{"formula": "Cu2O(100) with a bridging OH density of 5.6 nm⁻², as a model of the native oxide on Cu", "case": "reaction O-H* + HfCl4 → O-HfCl3* + HCl at a full inhibitor layer of 3-hexyne (bound by hexyne + H* → C6H11*; 2.8 per nm²), less one molecule per cell,, 1.43 nm² of surface per supercell", "xc": "HSE06-D3(BJ)//r2SCAN+rVV10", "remark": "not checked against measurements; an unconfirmed saddle; other bonds change too", "ΔETS (vs. separated reactants) [eV]": -1.24, "energy barrier with respect to the adsorbed state [eV]": -0.04, "ΔE‡ shift of the TS level by the inhibitor (inhibited − uninhibited, best site on each) [eV]": -0.31}